Crystal & System & Theory & Remark & Result \\
\hline
non-crystalline HfO2 with 6.7 surface OH groups per square nanometer & tris(cyclopentadienyl)lanthanum adsorbed on a full inhibitor layer of aniline (bound by aniline + OH* → C6H6N* + H2O; 4.2 per nm²), surface cell area 1.19 nm² & HSE06-D3(BJ)//r2SCAN+rVV10 & not checked against measurements; one patch of a glass that a learned potential made & molecular adsorption energy (negative if bound) -0.93 eV \\
bare TiN(100) & bis(ethylcyclopentadienyl)ruthenium adsorbed on a full inhibitor layer of (dimethylamino)dimethyl(octyl)silane (bound by SiMe2(nOct)(NMe2) → SiC12H28N* + ½ H2; 1.1 per nm²), 1.78 nm² cell & transition-state theory on r2SCAN+rVV10 & not checked against measurements; its electronic state is in doubt; with estimated vibrations & Arrhenius activation energy of molecular desorption (250 °C) 0.57 eV; log10 of the prefactor of molecular desorption in s⁻¹ (250 °C) 18.2; log10 of the rate constant of molecular desorption in s⁻¹ (150 °C) 11.4; log10 of the rate constant of molecular desorption in s⁻¹ (250 °C) 12.8 \\
clean W(110) & reaction C8H20NSi* → CH2* + C7H18NSi* at a full inhibitor layer of (tert-butyl)(dimethylamino)dimethylsilane (bound by SiMe2(tBu)(NMe2) → SiC8H20N* + ½ H2; 2.0 per nm²), surface cell area 1.48 nm² & optB88-vdW//r2SCAN+rVV10 & r2SCAN+rVV10 missed its lab check on layers' densities and losses; the products may lie far above their lowest places & reaction energy (to the adsorbed products) 0.27 eV \\